Simulation summary

formula  symmetry  system  method  remark  result
CH₂C adsorbate on Ni₂Al₃(101̄1), Al-terminated  -  -  rev-vdW-DF2  -  adsorbate net charge from Bader charge analysis -2.66 e; adsorption-induced work function shift Δφ for a surface area of 1.21 nm² per adsorbate 0.10 eV; highest-frequency harmonic mode of the adsorbate 2996 cm⁻¹
hydroxyl-terminated α-Al₂O₃(0001) at a bridging OH coverage of 15.3 nm⁻²  -  C atom (in a molecule with no bond to the surface; bonded to 2 H, C and Ru; one of 2 alike) of intact adsorbed (2,4-dimethylpentadienyl)(ethylcyclopentadienyl)ruthenium, coverage 0.73 per nm²  r²SCAN ΔSCF on r²SCAN+rVV10 geometries  not checked against measurements  core-level C 1s binding-energy shift (relative to C bonded to 2 H, C and Ru in gaseous Ru(EtCp)(dmpd)) -1.03 eV; initial-state part of the C 1s shift (relative to C bonded to 2 H, C and Ru in gaseous Ru(EtCp)(dmpd)) -0.25 eV; final-state (screening) part of the C 1s shift (relative to C bonded to 2 H, C and Ru in gaseous Ru(EtCp)(dmpd)) -0.78 eV
ruthenium  P6₃/mmc, hexagonal  oxygen displaced off-center from the ruthenium lattice site  r²SCAN  -  relaxation volume in a 216-site supercell 0.3 Å^3; minimum interatomic distance between the defect atom and Ru 1.97 Å; Δr(O), displacement of the defect atom from the site centre 1.00 Å
a-GeSe₂  -  one HCl molecule, at one cell's bottleneck, centred 1.99 Å from the nearest atom of the undisturbed glass, closest contact H to Se 2.02 Å  r²SCAN+rVV10  a learned potential made the glass; a lower path may be missing  jump length across the barrier 4.2 Å; greatest start-to-end displacement of an atom of the glass matrix in the activated hop 1.0 Å; ΔE‡ for that one hop from the shallower to the deeper site (coarser settings) 0.11 eV; energy barrier for that single jump from its lower-energy side at coarser settings 0.41 eV
Zn₂SnO₄ (P₄₁₂₂) with 12.5% of the Zn sites occupied by Ce (3.1×10²¹ cm⁻³)  -  periodic array of neutral dopants, site beside 4 O, at the undoped r2SCAN lattice, no spin-orbit coupling  HSE06 on r²SCAN geometries  not checked against measurements  calculated intrinsic band gap of the host material 3.228 eV
reaction Ir(CH2CHCH2)(CO)3(g) + 1/3 NH3(g) → Ir(s) + 3/2 C2H2(g) + 3 CO(g) + 3/2 H2(g) + 1/6 N2(g)  -  -  CCSD(T) with measured sublimation enthalpies  -  ΔrH(298 K) 4.30 eV
single zinc adatom at an A-type step, with its square microfacet, on Os(0001)  -  -  transition-state theory on RPBE with r²SCAN+rVV10's prefactor  the same calculation in r2SCAN+rVV10 missed its lab check on barriers; only a scale, as the barrier is under 3 kT  terrace hopping rate per path at 25 °C 1.4e+11 s⁻¹; terrace hopping rate per path at 100 °C 2.4e+11 s⁻¹; terrace hopping rate per path at 250 °C 4.4e+11 s⁻¹; terrace hopping rate per path at 400 °C 6.1e+11 s⁻¹
HZO  P2₁, monoclinic  Pd_Zr, an ordered alloy  r²SCAN with HSE06 band edges  the carriers may be the host's own; a charge may not be stable; a further charge may be stable  highest thermodynamically stable charge state 3 e
monoclinic hafnium oxide  -  Nb_Hf-Hᵢ complex, in its lowest form at each charge  DD-r²SCAN  the supercell may bias an open shell's anisotropy; not checked against measurements  lowest principal value of the elastic dipole tensor for q = -1, EF = E_VBM (positive = expansive) -2.3 eV; elastic dipole tensor, middle principal component, q = -1, EF at VBM, positive if the defect expands the lattice 3.0 eV; largest principal elastic dipole component, q = -1, Fermi level referenced to and set at the VBM (positive sign for lattice dilation) 7.2 eV
niobium trialuminide  I4/mmm, tetragonal  bound He–vacancy pair, with the vacancy on the Nb site,, He next to 12 Al, including the vacancy's formation, He taken from He gas, removed Nb referred to the pure element  r²SCAN  not checked against measurements  solution energy without ZPE correction 3.81 eV; dissolution energy including zero-point vibrational energy 3.89 eV
wurtzite GaN  P63mc  Mn on Ga's site next to a vacancy of Ga, charge +2, spin 5/2, about Cs symmetry, nucleus: Ga with 4 N at 1.93 to 1.95 Å, 6.11 Å from the atom with the most spin, mean of 2 alike  DD-PBE0 on HSE06 geometries  a state with opposed spins is lower; the ground state is unsure  CQ(⁶⁹Ga) 12.0 MHz; local spin population from Voronoi analysis -0.004 electrons
three-coordinated Si defect (2 × Si, 1 × O neighbors) near the interface of Si(001) with Al₂O₃  -  0.6 Å into the Si from interface 2, the lower (001) face of Si against Al2O3, total charge 0, reaction: Si• + HF → Si-F + H  RPBE  one path at one site in one model; the released atom ends up bonded, not free; an end point may not be fully relaxed; the path dips below its start; not checked against measurements  initial-state energy, EIS, with the lone neutral dangling bond and HF in the gas phase as the energy zero 0.26 eV
amorphous indium zinc oxide with an atomic In:Zn ratio of 5:1  -  O atom (bonded to 3 In at 2.16 to 2.18 Å), defect-free, quenched sample 5  r²SCAN  such values missed their lab check; a learned potential made the glass  ¹⁷O quadrupole coupling constant (C_Q) 5.30 MHz; ηQ 0.55
beta-silicon carbide  -  diffusion of interstitial vanadium, path: the lowest for long-range travel, charge +2  PBEsol  a change of spin could lower the barrier; a rival form or path lies close; not checked against measurements  lowest principal component of the activation elastic dipole tensor, transition state minus the orientation average of the ground state (positive if the crystal expands) -12.3 eV; middle eigenvalue of ΔP = P_saddle − ⟨P_ground state⟩, with ⟨ ⟩ the average over orientations (positive for lattice expansion) 3.3 eV; largest principal value of the saddle-point elastic dipole tensor relative to the orientationally averaged ground-state dipole tensor (positive for lattice expansion) 18.0 eV
in-plane F diffusion at the Rh(111)/TiN(111) coincidence interface (N-terminated TiN)  -  matched at 16:13 surface cells, rotated by 13.9°, TiN strained by -0.4% and -0.4%  PBEsol  the same calculation in r2SCAN missed its lab check; an idealized interface; metastable, as the host can rebuild around the defect; some host atoms leave their sites in the lowest form  activation energy difference relative to bulk diffusion, along the easiest direction -0.23 eV; ΔQ + E_seg for the direction of lowest activation energy, with ΔQ = Qgb − Q_bulk -1.86 eV
gas-phase dissociation ScCl2(OSiMe3)⁻ → ScCl2 + OSiMe3⁻  -  -  ωB97M-V//ωB97X-D3(BJ)  not checked against measurements; unsure, as CCSD(T) disagrees  ΔE_diss(0 K) 4.28 eV
pristine monoclinic ZrO₂(1̄11) slab after swapping 6.8 O atoms per nm² for 2 Br atoms each  -  removal of one surface atom as ZrBr4(g), 1.33 nm² cell  HSE06//r²SCAN+rVV10  not checked against measurements; a rebuilt layer, which a real surface needn't reach; an upper bound  minimum removal energy over the sites sampled, any ligands coming from the surface -0.22 eV
zinc oxide  -  C_O, net spin 1 μB at charge +3 and 0 μB at charge +2, in a metastable form at charge +3  r²SCAN  one charge is never the lowest (negative U); this method missed its lab check  ε(3+/2+) − Ev 0.08 eV; Ec − ε(3+/2+) 1.18 eV
gaseous GeMeCl  -  name: chloro(methyl)germanium  binary-encounter-Bethe (BEB) theory on G0W0 levels//ωB97X-D3(BJ)  not checked against measurements  electron-impact total ionization cross section (TICS) at 10 eV 0.156 Å²; electron-impact total ionization cross section (TICS) at 12 eV 0.652 Å²; electron-impact total ionization cross section (TICS) at 15 eV 2.16 Å²; electron-impact total ionization cross section (TICS) at 20 eV 4.84 Å²; electron-impact total ionization cross section (TICS) at 30 eV 8.22 Å²; electron-impact total ionization cross section (TICS) at 50 eV 10.5 Å²
zircon (ZrSiO₄)  -  P_Si-V_O complex, in its lowest form at each charge  HSE06  not checked against measurements  lowest principal value of the elastic dipole tensor for q = +1, EF = E_VBM (positive = expansive) -9.6 eV; elastic dipole tensor, middle principal component, q = +1, EF at VBM, positive if the defect expands the lattice -5.4 eV; largest principal elastic dipole component, q = +1, Fermi level referenced to and set at the VBM (positive sign for lattice dilation) -3.0 eV
amorphous gallium zinc oxide with an atomic Ga:Zn ratio of 2:1  -  O atom (neighbours Ga at 1.86 Å (which has 4 O), Ga at 1.88 Å (4 O), Zn at 1.95 Å (4 O); 2.94 Å from the defect) at an O vacancy (charge +2; the missing O was bonded to 2 Ga and 1 Zn; nearest metals Ga at 2.3 Å, Ga at 2.5 Å, Ga at 2.6 Å, Zn at 3.1 Å and Ga at 3.4 Å)  LAK on r²SCAN geometries  such values missed their lab check; a learned potential made the glass  ¹⁷O quadrupole coupling constant (C_Q) 5.14 MHz; ηQ 0.38
amorphous indium gallium oxide with an atomic In:Ga ratio of 1:2  -  metal with a share of the trapped electrons at interstitial H (charge -1; with two electrons trapped on metals)  r²SCAN  such values missed their lab check; a learned potential made the glass; some sites aren't minima in HSE06; most sites include a lasting rearrangement of the glass; most sites are probably less stable than at charge +1  mean absolute ⁷¹Ga quadrupolar coupling constant C_Q over 19 sites where that atom is Ga 22.7 MHz; minimum absolute ⁷¹Ga quadrupolar coupling constant C_Q among 19 sites where that atom is Ga 12.9 MHz; max abs(C_Q) of ⁷¹Ga for 19 sites with Ga as that atom 37.2 MHz; 1σ width of the distribution of ⁷¹Ga quadrupolar coupling magnitudes C_Q over 19 sites where that atom is gallium 8.1 MHz
indium gallium zinc oxide  R3m, rhombohedral  W_Zn, ordered model, charge +4, no free-carrier scattering, 1e20 defects/cm³, 300 K, relaxation-time approximation  HSE06 (partly with r²SCAN force constants) + T-matrix and Boltzmann transport  the same calculation in r2SCAN missed its lab check on dopants that give free carriers; the defect's scattering is probably a little low; the real, disordered material conducts heat much less well  phonon mean-free-path threshold below which 50% of heat conduction occurs 340 nm
amorphous Ga-Zn oxide (Ga:Zn = 1:2)  -  O atom (bonded to 1 Ga and 2 Zn; to 1 Ga and 3 Zn without the defect; 1.85 Å from the defect) at an O vacancy (charge +2; the missing O was bonded to 2 Ga and 2 Zn; nearest metals Zn at 2.1 Å, Ga at 2.5 Å, Ga at 2.6 Å, Ga at 2.6 Å and Zn at 2.7 Å)  r²SCAN  such values missed their lab check; a learned potential made the glass  ¹⁷O quadrupole coupling constant (C_Q) 4.95 MHz; ηQ 0.13